According to HSEsol+SOC, Ta2AlC MAX phase(10-10) surface (film thickness 5.3 Å) has a WF of 4.4 eV.
According to r2SCAN+rVV10, Si3C(001) surface (space group Cmcm, no. 63) (film thickness 8.3 Å) has a density of states N(E) averaged over approximately E_F ± 0.2 eV of 0.445 states/eV per atom.
According to HSEsol, the (10-10) surface of Sc2Pd3Al (space group P-3m1) (3.9 Å film) has a theoretical bandgap energy of 0.0 eV.
At the PBEsol level, WPtCu (space group P4/nmm, no. 129) shows a density of states N(E) averaged over approximately E_F ± 0.2 eV of 0.418 states/eV per atom, a G_H of 105.6 GPa, a polycrystalline Young's modulus (Hill) of 277.5 GPa, a C11 of 476.4 GPa, a C12 of 138.4 GPa and a C13 of 180.6 GPa.
At the TASK level, γ-cesium lead triiodide (space group Pnma, no. 62) shows a theoretical lowest direct bandgap of 3.872 eV.
According to r2SCAN, shandite-type Pd3Tl2S2 has a density of states N(E) averaged over approximately E_F ± 0.4 eV of 0.507 states/eV per atom, a G_H of 15.82 GPa, a polycrystalline Young's modulus (Hill) of 43.66 GPa, a C11 of 81.92 GPa, a C12 of 60.27 GPa and a C13 of 42.54 GPa.
According to PBEsol, Nb3S (space group Pm-3n, no. 223) has a compression modulus of 183 GPa.
According to PBEsol, the (10-11) surface of Co3Ni2 (space group R-3m) (8.5 Å film) has a γ_surf of 2.9 J/m².
According to r2SCAN, a neutral In interstitial in Y6RhIn2 (space group P-62m) (27-atom cell, from the pure elements) has a formation energy E_f of 0.0 eV.
At the SOGGA level, In4Al7GeP12 (space group P1, no. 1) (well-separated dopants) shows a theoretical widest band gap in the vicinity of the Fermi level of 0.823 eV and a theoretical electronic gap between occupied and empty levels of 0.227 eV.
According to r2SCAN, Sc2S3 (space group R-3) has a unit cell dimension a of 6.430 angstrom and a lattice constant c of 18.27 angstrom.
According to HSE06, SnGe2(110) surface (space group Imma, no. 74) (slab thickness 11.9 Å, H-passivated) has a theoretical lowest direct bandgap of 1.406 eV.
According to HSE06, neutral Nb_Mn (next to 8 Ti) in Ti2NbMn3 (space group P4/mmm, no. 123) (24-atom supercell) has a density of states N(E) averaged over approximately E_F ± 0.4 eV of 0.460 states/eV per atom, a spin polarisation near the Fermi level of -25.06 %, a net magnetic moment of the simulation cell (spin only) of 8.373 μB and a largest local magnetic moment (spin contribution) of 3.723 μB.
According to SCAN+rVV10, Cd5S2Se3(100) surface (space group I-4m2, no. 119) (film thickness 4.2 Å) has a CBM depth below vacuum of 3.8 eV.
At the r2SCAN+SOC level, a neutral Zn-on-Ga antisite in Ir2ZnGa (space group P4/mmm) (32-atom cell, from the pure elements) shows a formation energy E_f of 0.7 eV.
According to HSE06, neutral V_Sb (site 1 of 6) in InGaSb2 (space group Pm, no. 6) (relative to the pure elements, supercell of 24 atoms) has a formation energy E_f of 2.7 eV.
According to MACE-MPA-0+D3(BJ) (machine-learned potential), Ca3Ag3As2P (space group P-62m, no. 189) has a compression modulus of 75 GPa.
According to HSE06, the (11-20) surface of Rh3Cu (space group P-6m2) (8.0 Å film) has a WF of 4.4 eV.
At the r2SCAN level, Cd4ZnSTe4(11-20) surface (space group R3m, no. 160) (film thickness 6.6 Å) shows an E_vac − E_VBM of 5.6 eV.
At the SCAN+rVV10 level, SnSi8C(11-20) surface (space group R3m, no. 160) (film thickness 7.5 Å) shows a density of states N(E) averaged over approximately E_F ± 0.2 eV of 0.225 states/eV per atom.
According to r2SCAN, Cu_Ag in Mg4Pt2Ag (space group R-3m, no. 166) (site fraction 1/4) has a substitution energy of 0.3 eV.
At the PBEsol+D3 level, AlIn2Si3C3N3 (space group P31m) (remark: doubtful: it includes the strain energy of another functional's geometry) shows a ΔE_mix vs. P3m1 AlSiCN and P3m1 InSiCN of -11.76 meV per atom.
At the PBEsol level, Hf2Fe3Sn(10-10) surface (space group P6_3/mmc, no. 194) (film thickness 4.4 Å) shows a magnetization M of 0.7 Bohr magnetons per atom.
At the PBEsol level, Hf4Ta4GaSi3 (space group P2, no. 3) shows a theoretical bandgap energy of 0.0 eV.